V4OF11 (space group P1, triclinic) by r²SCAN+U → K/μ 0.73, compressional wave velocity 4.83 km s⁻¹, transverse elastic wave velocity v_t 3.36 km s⁻¹, v_m 3.66 km s⁻¹, Debye temperature (Θ_D) 469 K, κ_ph,min 1.2 W m⁻¹ K⁻¹
La2Ir4Ga3Ge (space group P-4m2) by r2SCAN meta-GGA → occupation n_4s per Ga atom 1.1, mean energy of the filled gallium 4s states measured from the Fermi level -7.10 eV, occupation n_4p per Ga atom 2.1, mean energy of the filled gallium 4p states measured from the Fermi level -3.38 eV, occupation n_4s per Ge atom 1.4, mean energy of the filled germanium 4s states measured from the Fermi level -9.20 eV
ScRuCu4 (space group F-43m, cubic) by r2SCAN meta-GGA → intraband plasma frequency 2.48 eV, rms Fermi velocity ⟨v_F²⟩^(1/2) 2.23 ×10⁵ m/s, ρλ 18.1 ×10⁻¹⁶ Ω m²
SrMgBr4 (space group P2/m, monoclinic) by r²SCAN+rVV10 → electron band mass 0.39 m_e
adolfpateraite (KUO2(SO4)(OH)·H2O) by r²SCAN with spin–orbit coupling → energy separation of the spin-split valence bands 0.00 meV, spin-splitting coefficient α_VB 0.00 eV Å, conduction-electron spin splitting 0.00 meV, coefficient α of the linear-in-k spin splitting in the conduction band 0.00 eV Å
Cu2AuIn4 (space group R-3m, rhombohedral) by r2SCAN meta-GGA → volume-normalized absorption cross section of a small nanosphere in water (400–700 nm) 9.6 μm²/μm³, volume-normalized absorption cross section of a small nanosphere in water (700–1350 nm) 2.2 μm²/μm³
La5Si2P2 (space group Cmce, orthorhombic) by r²SCAN+rVV10 → mean Bader effective charge Q_B of La 1.35 e, mean Bader effective charge Q_B of Si -1.58 e, mean Bader effective charge Q_B of P -1.80 e
C16H10Br2F4N2 (space group P-1) by r²SCAN with spin–orbit coupling → electronic band gap at the r2SCAN+SOC level 2.96 eV
Cs2ZrIBr5 (space group I4mm, tetragonal) by r²SCAN+rVV10 → mean atoms-in-molecules (AIM) basin volume for Cs 38.1 Å^3, mean atoms-in-molecules (AIM) basin volume for Zr 12.8 Å^3, mean atoms-in-molecules (AIM) basin volume for I 45.7 Å^3, mean atoms-in-molecules (AIM) basin volume for Br 38.7 Å^3
Cs2Nd2PaS6 (space group C2/m, monoclinic) by r²SCAN+rVV10 → ΔH_f -2.07 eV atom⁻¹
Y2Ru5ZnB2 (space group P4/mbm, tetragonal) by r2SCAN meta-GGA → reflectivity for light of wavelength 450 nm 41 %, reflectivity for light of wavelength 550 nm 48 %, reflectivity for light of wavelength 633 nm 58 %, reflectivity for light of wavelength 650 nm 59 %
NaLi6TaO6 (space group R-3m) by r2SCAN meta-GGA → ΔH_f -2.35 eV atom⁻¹
(C4H8N10)Cl2·2H2O (space group P-1, triclinic) by r²SCAN+rVV10 → splitting of the top two valence bands 0.27 eV
Ti2NbV2B6 (space group Cmmm) by r2SCAN meta-GGA → ε″ (interband, 0.5 eV) 61, ε″ (interband, 0.75 eV) 45, ε″ (interband, 1 eV) 37, ε″ (interband, 1.25 eV) 29, ε″ (interband, 1.5 eV) 27, ε″ (interband, 2 eV) 22
RbKGeTeSe2 (space group C2/m, monoclinic) by r²SCAN+rVV10 → mean atoms-in-molecules (AIM) basin volume for Rb 29.5 Å^3, mean atoms-in-molecules (AIM) basin volume for K 24.6 Å^3, mean atoms-in-molecules (AIM) basin volume for Ge 17.9 Å^3, mean atoms-in-molecules (AIM) basin volume for Te 46.0 Å^3, mean atoms-in-molecules (AIM) basin volume for Se 45.9 Å^3
MgTaF6 (space group C2/m, monoclinic) by r2SCAN meta-GGA → Ta NQCC (absolute value) 1074 MHz, highest Ta NQR frequency 230 MHz
SnGeS4 (space group C2/m) by HSE06 hybrid DFT → computed smallest direct band-gap energy E_g,dir 2.00 eV, computed band gap with SOC 1.79 eV, computed direct gap E_g,dir with spin-orbit coupling included 1.99 eV
CsSO3F (cesium fluorosulfate) (space group P2_1/c, monoclinic) by r2SCAN meta-GGA → splitting of the top two valence bands 0.00 eV
K2PuF7 (space group C2/c, monoclinic) by r²SCAN+U → net magnetization 0.30 μB per atom
Ce2USe4 (space group I-42d, tetragonal) by r²SCAN+rVV10 → V_zz at the Se nucleus 2.69 ×10²¹ V/m², η of the EFG at Se 0.21
NiFe5O8 (space group C2/m, monoclinic) by r²SCAN+U → ΔH_f -1.62 eV atom⁻¹
TlCu2ICl2 (space group P2_1/m, monoclinic) by r²SCAN+rVV10 → occupation n_6s per Tl atom 2.0, barycentre of the filled part of the Tl 6s band referenced to the valence band edge E_v -4.29 eV, occupation n_6p per Tl atom 0.8, occupation n_3d per Cu atom 9.8, barycentre of the filled part of the Cu 3d band referenced to the valence band edge E_v -1.31 eV, occupation n_5p per I atom 5.3
Co2WGa (space group P4/mmm) by r2SCAN meta-GGA → reflectivity for light of wavelength 450 nm 49 %, reflectivity for light of wavelength 550 nm 48 %, reflectivity for light of wavelength 633 nm 52 %, reflectivity for light of wavelength 650 nm 52 %
Cs3K3HgF8 (space group R-3m, rhombohedral) by r2SCAN meta-GGA → n-type DOS effective mass 0.88 m_e, effective conduction band density of states (300 K) 2.1e+19 cm⁻³, energy difference between the first and second conduction bands 1.97 eV, valence band DOS mass 33 m_e, effective density of states for holes at T = 300 K 4.8e+21 cm⁻³, splitting of the top two valence bands 0.00 eV